Calculations on a surface Mo atom (bonded to H and 10 Mo, and to C of the adsorbate; level with the adsorbate-free surface's top heavy atom) beside intact adsorbed MeCHO on clean Mo(110) (surface coverage 0.89 nm⁻²) with r2SCAN on r2SCAN+rVV10 geometries yield a Bader charge on Mo in the ground state of 0.12 e and a q_Bader(Mo) with the core hole (hole charge included) of -0.31 e.